Computed values

## gaseous ZnC9H21NO, the monomer of Zn2(C7H16NO)2(Et)2 (C7H16NO has SMILES CN(C)CCC(C)(C)[O-]), from the crystal with space group P21/c, 2 formula units per primitive cell
rev-vdW-DF2 results
dipole moment: 3.79 D
lowest harmonic wavenumber: 34 cm-1